We ran optB88-vdW//rev-vdW-DF2 on SiH<sub>3</sub>* on hfac-precovered Ir(111) (1.9 hfac/nm²) (1.61 nm² cell, hfac: hexafluoroacetylacetonate) (remark: the same calculation in rev-vdW-DF2 missed its lab check on clean surfaces; a bond is so stretched that an adsorbate may be little more than its pieces; an adsorbed state may be short-lived) and found that its formation energy (reference species: SiH<sub>4</sub>(g), H<sub>2</sub>(g)) is -1.52 eV.